First-principles data

We ran rVV10 on a sheet of Pb2GeBr6 (space group P-31m) (1 layer) and found that its cleaving energy is 0.23 J/m².
We ran BEEF-vdW on Ba$_{2}$MgRuO$_{6}$ (space group Fm$\bar{3}$m) (remark: not the ground state) and found that its D(E) averaged from about 0.4 eV below to about 0.4 eV above E$_{F}$ is 0.377 states/eV per atom, its degree of spin polarisation around E$_{F}$ is 73.27 % and its maximum local spin moment is 1.252 Bohr magnetons.
When a neutral vacancy on the sulfur sublattice (next to 3 Hf) in HfPt$_{2}$S$_{2}$Se$_{4}$ (space group P3m1) (36-atom supercell, elemental reference states) is calculated with HSE06+D3(BJ) (remark: doubtful: it includes the strain energy of another functional's geometry), the defect formation energy is 5.07 eV.
When the (10$\bar{1}$0) facet of La$_{3}$RhPt$_{2}$In$_{3}$ (space group P$\bar{6}$2m) (film thickness 13.3 Å) is calculated with HSE06, the work function φ is 3.00 eV.
When L12 AuCu$_{3}$ (space group Pm$\bar{3}$m) is calculated with LDA, the D(E) averaged from about 0.4 eV below to about 0.4 eV above E$_{F}$ is 0.254 states/eV per atom.
When a neutral vacancy on the germanium sublattice (site 2 of 3) in Si$_{2}$CGe (space group Pmm2) (48-atom supercell, elemental reference states) is calculated with HSE06 (remark: doubtful: it includes the strain energy of another functional's geometry), the defect formation energy is -0.50 eV.
We ran PBEsol on Mg$_{2}$PdSn$_{2}$ (space group I4$_{1}$/amd) (remark: without LO-TO splitting) and found that its top zone-centre optical mode is 263 cm⁻¹.
When the (11$\bar{2}$0) facet of double perovskite La$_{2}$FeCoO$_{6}$ (space group R$\bar{3}$) (film thickness 8.2 Å) is calculated with HSE12, the net magnetization is 0.63 μ_B/atom.
We ran rev-vdW-DF2 on NbS2 (space group R-3m) and found that its ΔH$_{f}$ is -1.17 eV per atom. Experiment gives NbS2 (phase not stated) a formation enthalpy of -356 kJ/mol (298.15 K).
When a neutral strontium self-interstitial in Sr$_{3}$Ru$_{4}$Sn$_{4}$ (space group I$\bar{4}$2m) (33-atom supercell, elemental reference states) is calculated with PBEsol, the defect formation energy is 2.26 eV.
We ran HSE06+D3 on HfZrS$_{2}$Se$_{2}$ (space group P2$_{1}$/m) and found that its unit cell dimension a is 6.399 Å, its lattice parameter b is 3.697 Å and its lattice parameter c is 12.46 Å.
We ran TM on a neutral vacancy on the copper sublattice in YCu$_{2}$Ga$_{2}$ (space group I4/mmm) (25 atoms/cell) and found that its D(E) averaged from about 0.4 eV below to about 0.4 eV above E$_{F}$ is 0.529 states/eV per atom.